Simulation summary

Q: What does r2SCAN give for MnFe2Ge(100) surface (P4/mmm) (FeMn-terminated, with FeGe beneath and, on the other side, FeGe-terminated, with FeMn beneath)?
A: The average surface formation energy is 1.93 J m⁻² and the average isotropic surface stress (positive = tensile) is 1.1 N/m.